With LAK on r²SCAN geometries, we obtain for an O atom (bonded to 4 In; 3.25 Å from the defect) at an O vacancy holding two H (charge +2; as one H on metal and a hydroxyl; the missing O was bonded to 2 In and 2 Zn; nearest metals Zn at 1.7 Å, Zn at 1.9 Å, In at 2.9 Å, In at 3.4 Å and Ga at 3.5 Å) in melt-quenched amorphous InGaZnO<sub>4</sub> (quench rate 270 K/ps) (remark: such values missed their lab check; a learned potential made the glass; includes a lasting rearrangement of the glass) a quadrupole coupling C_Q of ¹⁷O of -3.56 MHz.